DFT results

With ωB97X-D3(BJ), we obtain for gaseous W(CO)4(py)⁺ (doublet, cation of: tetracarbonyl(pyridine)tungsten) a Hirshfeld charge of the tungsten atom of 0.31 e, a minimum Hirshfeld charge on a single CO ligand of 0.05 e, a maximum Hirshfeld partial charge among the CO ligands of 0.07 e, a q_Hirshfeld(C5H5N) of 0.44 e, a Hirshfeld N_α − N_β for the W atom of 0.61 and a lowest Hirshfeld spin population among the carbonyl ligands of 0.00.